Simulation summary

adsorbate-free hexagonal La2O3(0001) surface, reaction La* + 3 HCOOH(g) → La vacancy holding 3 H + La(HCOO)3(g) at a top La atom (originally bonded to 6 O), 1.20 nm² surface cell | HSE06-D3(BJ)//r2SCAN+rVV10 (remark: r2SCAN+rVV10 missed its lab check on which materials etch) | ΔE_overall per atom removed -1.19 eV